Simulation summary

transition-state theory with Eckart tunneling on r²SCAN-D4//ωB97X-D3(BJ) run on the gas-phase addition MoO2Cl2 + HBr → MoO(OH)BrCl2 (remark: not checked against measurements; may be far slower at low pressure) finished: log₁₀ of the rate coefficient in cm³ molecule⁻¹ s⁻¹ at 100 °C in the high-pressure limit = -19.4, log₁₀ of the rate coefficient in cm³ molecule⁻¹ s⁻¹ at 200 °C in the high-pressure limit = -18.2, log₁₀ of the rate coefficient in cm³ molecule⁻¹ s⁻¹ at 300 °C in the high-pressure limit = -17.3, log₁₀ of the rate coefficient in cm³ molecule⁻¹ s⁻¹ at 400 °C in the high-pressure limit = -16.7
transition-state theory with Eckart tunneling on PW6B95-D3(BJ)//ωB97X-D3(BJ) run on gas-phase silylation reaction WBr5 + SiHCl3 → W(SiCl3)Br4 + HBr (remark: not checked against measurements; strong spin-orbit coupling is left out) finished: log₁₀ of the rate coefficient in cm³ molecule⁻¹ s⁻¹ at 100 °C in the high-pressure limit = -31.0, log₁₀ of the rate coefficient in cm³ molecule⁻¹ s⁻¹ at 200 °C in the high-pressure limit = -27.8, log₁₀ of the rate coefficient in cm³ molecule⁻¹ s⁻¹ at 300 °C in the high-pressure limit = -25.6, log₁₀ of the rate coefficient in cm³ molecule⁻¹ s⁻¹ at 400 °C in the high-pressure limit = -24.1
transition-state theory with Eckart tunneling on r²SCAN-D4//ωB97X-D3(BJ) run on bimolecular gas-phase exchange SiH2I2 + AlI3 → SiHI3 + AlHI2 (remark: not checked against measurements) finished: log₁₀ of the rate coefficient in cm³ molecule⁻¹ s⁻¹ at 100 °C in the high-pressure limit = -25.5, log₁₀ of the rate coefficient in cm³ molecule⁻¹ s⁻¹ at 200 °C in the high-pressure limit = -23.6, log₁₀ of the rate coefficient in cm³ molecule⁻¹ s⁻¹ at 300 °C in the high-pressure limit = -22.3, log₁₀ of the rate coefficient in cm³ molecule⁻¹ s⁻¹ at 400 °C in the high-pressure limit = -21.4
transition-state theory with Eckart tunneling on PBE0-D3(BJ)//ωB97X-D3(BJ) run on gas-phase abstraction Cu(P(CH3)3)Cp + Cl → Cu(P(CH2)(CH3)2)Cp + HCl (remark: not checked against measurements; overstated, as the saddle lies below the reactants; the pair may be trapped as a complex) finished: log₁₀ of the rate coefficient in cm³ molecule⁻¹ s⁻¹ at 100 °C in the high-pressure limit = -9.4, log₁₀ of the rate coefficient in cm³ molecule⁻¹ s⁻¹ at 200 °C in the high-pressure limit = -9.3, log₁₀ of the rate coefficient in cm³ molecule⁻¹ s⁻¹ at 300 °C in the high-pressure limit = -9.3, log₁₀ of the rate coefficient in cm³ molecule⁻¹ s⁻¹ at 400 °C in the high-pressure limit = -9.3
transition-state theory with Eckart tunneling on r²SCAN-D4//ωB97X-D3(BJ) run on gas-phase proton-transfer reaction TaH2F3 + H2 → TaH3F2 + HF (remark: the same calculation in ωB97M-V missed its lab check on rates) finished: log₁₀ of the rate coefficient in cm³ molecule⁻¹ s⁻¹ at 100 °C in the high-pressure limit = -32.7, log₁₀ of the rate coefficient in cm³ molecule⁻¹ s⁻¹ at 200 °C in the high-pressure limit = -27.7, log₁₀ of the rate coefficient in cm³ molecule⁻¹ s⁻¹ at 300 °C in the high-pressure limit = -24.8, log₁₀ of the rate coefficient in cm³ molecule⁻¹ s⁻¹ at 400 °C in the high-pressure limit = -22.9
transition-state theory with Eckart tunneling on ωB97M-V//ωB97X-D3(BJ) run on gas-phase reaction Rh(C2H5C5H4)(CO)2 + HBr → RhBr(CO)2 + C2H5C5H5, EtCpH: 1-ethylcyclopentadiene (remark: this method missed its lab check on rates) finished: log₁₀ of the rate coefficient in cm³ molecule⁻¹ s⁻¹ at 100 °C in the high-pressure limit = -25.6, log₁₀ of the rate coefficient in cm³ molecule⁻¹ s⁻¹ at 200 °C in the high-pressure limit = -23.1, log₁₀ of the rate coefficient in cm³ molecule⁻¹ s⁻¹ at 300 °C in the high-pressure limit = -21.4, log₁₀ of the rate coefficient in cm³ molecule⁻¹ s⁻¹ at 400 °C in the high-pressure limit = -20.2
transition-state theory with Eckart tunneling on r²SCAN-D4//ωB97X-D3(BJ) run on gas-phase proton-transfer reaction Sn(CH3)4 + HBr → Sn(CH3)3Br + CH4 (remark: the same calculation in ωB97M-V missed its lab check on rates) finished: log₁₀ of the rate coefficient in cm³ molecule⁻¹ s⁻¹ at 100 °C in the high-pressure limit = -20.6, log₁₀ of the rate coefficient in cm³ molecule⁻¹ s⁻¹ at 200 °C in the high-pressure limit = -19.0, log₁₀ of the rate coefficient in cm³ molecule⁻¹ s⁻¹ at 300 °C in the high-pressure limit = -17.9, log₁₀ of the rate coefficient in cm³ molecule⁻¹ s⁻¹ at 400 °C in the high-pressure limit = -17.1
transition-state theory with Eckart tunneling on PBE0-D3(BJ)//ωB97X-D3(BJ) run on vapor-phase protonolysis CpRh(η⁴-C4H6) + HI → Rh(CH2CHCHCH2)I + CpH (remark: the same calculation in ωB97M-V missed its lab check on rates) finished: log₁₀ of the rate coefficient in cm³ molecule⁻¹ s⁻¹ at 100 °C in the high-pressure limit = -21.6, log₁₀ of the rate coefficient in cm³ molecule⁻¹ s⁻¹ at 200 °C in the high-pressure limit = -20.0, log₁₀ of the rate coefficient in cm³ molecule⁻¹ s⁻¹ at 300 °C in the high-pressure limit = -18.9, log₁₀ of the rate coefficient in cm³ molecule⁻¹ s⁻¹ at 400 °C in the high-pressure limit = -18.2
transition-state theory with Eckart tunneling on PW6B95-D3(BJ)//ωB97X-D3(BJ) run on gas-phase reaction Ru(C2H5)Cp(CO) + Si(NH2)(OSiH3)3 → RuH(NHSi(OSiH3)3)(C2H5)Cp(CO), second reactant: a molecular model of an amino group on oxide; surface modeled: silicon oxynitride (remark: not checked against measurements) finished: log₁₀ of the rate coefficient in cm³ molecule⁻¹ s⁻¹ at 100 °C in the high-pressure limit = -26.9, log₁₀ of the rate coefficient in cm³ molecule⁻¹ s⁻¹ at 200 °C in the high-pressure limit = -24.9, log₁₀ of the rate coefficient in cm³ molecule⁻¹ s⁻¹ at 300 °C in the high-pressure limit = -23.7, log₁₀ of the rate coefficient in cm³ molecule⁻¹ s⁻¹ at 400 °C in the high-pressure limit = -22.7
transition-state theory with Eckart tunneling on ωB97M-V//ωB97X-D3(BJ) run on gas-phase oxidative addition WCp2 + PH3 → WH(PH2)Cp2 (remark: this method missed its lab check on rates; needs a change of spin, so may be far slower; may be far slower at low pressure; a path in another spin may be far faster; strong spin-orbit coupling is left out) finished: log₁₀ k∞ at 100 °C (triplet PES, k∞ in cm³ molec⁻¹ s⁻¹) = -28.8, log₁₀ k∞ at 200 °C (triplet PES, k∞ in cm³ molec⁻¹ s⁻¹) = -25.4, log₁₀ k∞ at 300 °C (triplet PES, k∞ in cm³ molec⁻¹ s⁻¹) = -23.2, log₁₀ k∞ at 400 °C (triplet PES, k∞ in cm³ molec⁻¹ s⁻¹) = -21.5
transition-state theory with Eckart tunneling on r²SCAN-D4//ωB97X-D3(BJ) (ωB97X-V for some structures) run on bimolecular gas-phase exchange RuCl2(CO)3 + Al(CH3)3 → Ru(CH3)Cl(CO)3 + Al(CH3)2Cl (remark: not checked against measurements; in ωB97M-V at 300 °C it's limited by collisions, so only an upper bound; overstated, as the saddle lies below the reactants; the pair may be trapped as a complex) finished: log₁₀ of the rate coefficient in cm³ molecule⁻¹ s⁻¹ at 100 °C in the high-pressure limit = -9.5, log₁₀ of the rate coefficient in cm³ molecule⁻¹ s⁻¹ at 200 °C in the high-pressure limit = -9.5, log₁₀ of the rate coefficient in cm³ molecule⁻¹ s⁻¹ at 300 °C in the high-pressure limit = -9.5, log₁₀ of the rate coefficient in cm³ molecule⁻¹ s⁻¹ at 400 °C in the high-pressure limit = -9.7
transition-state theory with Eckart tunneling on CCSD(T)//ωB97X-D3(BJ) run on protonolysis channel of the gas-phase HfCl4 + (CH3)2NNH2 reaction leading to Hf(CH3N(CH3)NH)Cl3 + HCl (remark: the same calculation in ωB97M-V missed its lab check on rates; its basis overbinds saddles with such heavy atoms, so the barrier is probably too low) finished: log₁₀ of the rate coefficient in cm³ molecule⁻¹ s⁻¹ at 100 °C in the high-pressure limit = -15.6, log₁₀ of the rate coefficient in cm³ molecule⁻¹ s⁻¹ at 200 °C in the high-pressure limit = -15.4, log₁₀ of the rate coefficient in cm³ molecule⁻¹ s⁻¹ at 300 °C in the high-pressure limit = -15.3, log₁₀ of the rate coefficient in cm³ molecule⁻¹ s⁻¹ at 400 °C in the high-pressure limit = -15.1